Q: What does r²SCAN+rVV10 give for ZrO2 with the monoclinic P21/c structure, Co acceptors on 6.25% of the cation sublattice, O-site vacancies (3.12%) providing charge compensation (zero stress, one Zr30Co2O62 special quasirandom structure (SQS))?
A: The mean Born effective charge of Co is 2.24 e, the mean Born effective charge of Zr is 5.26 e and the mean Born effective charge of O is -2.62 e.

Q: What does r²SCAN+rVV10 give for P42/nmc-phase Hf0.5Zr0.5O2 whose cation sites are 9.38% Co and whose O sites are 4.69% vacant, the vacancies compensating the dopant (zero stress, one Zr15Hf14Co3O61 special quasirandom structure (SQS)) (remark: the tetragonal cell is distorted, and is tetragonal only on average)?
A: The mean Born effective charge of Co is 2.20 e, the mean Born effective charge of Hf is 5.22 e, the mean Born effective charge of Zr is 5.31 e and the mean Born effective charge of O is -2.61 e.

Q: What does r²SCAN+rVV10 give for HfO2 with the monoclinic P21/c structure, Co acceptors on 6.25% of the cation sublattice, O-site vacancies (3.12%) providing charge compensation (zero stress, one Hf30Co2O62 special quasirandom structure (SQS))?
A: The mean Born effective charge of Co is 2.22 e, the mean Born effective charge of Hf is 5.10 e and the mean Born effective charge of O is -2.54 e.

Task: estimate the r²SCAN+rVV10 result for HfO2 with the monoclinic P21/c structure, Co acceptors on 3.12% of the cation sublattice, O-site vacancies (1.56%) providing charge compensation (zero stress, one Hf31CoO63 special quasirandom structure (SQS)).
Answer: mean Born effective charge of Co 2.23 e, mean Born effective charge of Hf 5.12 e and mean Born effective charge of O -2.55 e